Simulation summary

Q: What does r2SCAN meta-GGA give for IrLa2Y (space group #62)?
A: The E_f is -0.5 eV atom⁻¹.

Q: What does r2SCAN meta-GGA give for Sr2Ga3Si (space group Fmmm)?
A: The number of electrons in occupied 4s states per Ga atom is 1.1, the mean energy of the filled gallium 4s states measured from the Fermi level is -6.97 eV, the number of electrons in occupied 4p states per Ga atom is 2.7, the mean energy of the filled gallium 4p states measured from the Fermi level is -2.54 eV, the number of electrons in occupied 3p states per Si atom is 3.3 and the mean energy of the filled silicon 3p states measured from the Fermi level is -2.75 eV.

Task: estimate the HSE06 hybrid DFT result for AgCa2Sb (space group #225).
Answer: calculated band gap with SOC 0.07 eV

Q: What does r2SCAN meta-GGA give for Ni2Sb2Sc (space group #129)?
A: The density of states at the Fermi level with spin-orbit coupling is 0.48 per eV per atom.